DFT results

tetragonal InPS4 (space group I-4), uniaxial [001] strain of +1%
functional: HSE06+BSE
lowest direct exciton binding energy: 0.387 eV
real part of the complex refractive index at 589 nm with excitonic effects: 2.578
experiment: unstrained InPS4 (I-4): refractive index 2.5125 (at 508.6 nm, along c)

tetragonal rubidium sodium indium fluoride (Rb2NaInF6) (space group I4/m), (110) plane strained biaxially by +3.6%
functional: HSE06+BSE
lowest direct exciton binding energy: 2.203 eV
excitation energy of the lowest-lying bright excitonic state: 5.734 eV
real part of the complex refractive index at 589 nm with excitonic effects: 1.511

Cs2HfCl4Br2 (space group C2/m), +3% biaxial strain in the (100) plane
functional: HSE06+BSE
lowest direct exciton binding energy: 1.763 eV
excitation energy of the lowest-lying bright excitonic state: 3.620 eV
real part of the complex refractive index at 589 nm with excitonic effects: 1.916

monoclinic C3ClN (space group P21/m)
functional: HSE06+BSE
lowest direct exciton binding energy: 2.908 eV
excitation energy of the lowest-lying bright excitonic state: 4.363 eV